DFT results

CuAuAgIn (No. 131) by PBEsol -> room-temperature resistivity 7.5 uOhm cm
BaSr<sub>3</sub>Zn<sub>2</sub> (No. 99) by PBEsol -> heat of formation -0.12 eV per atom
Ca<sub>2</sub>TaNbO<sub>7</sub> (No. 8) by r2SCAN -> D<sub>calc</sub> 4.395 g/cm³, average nearest-neighbor distance 1.937 Å, lattice constant a 6.750 Å, lattice constant b 9.671 Å, cell parameter along the c axis 5.492 Å, β angle of the conventional unit cell 100.9 degrees
Li2MgZnN2 (R3m) by PET-MAD-S 1.6+D3(BJ) (machine-learned potential) (remark: without LO-TO splitting) -> top zone-centre optical mode 588 cm⁻¹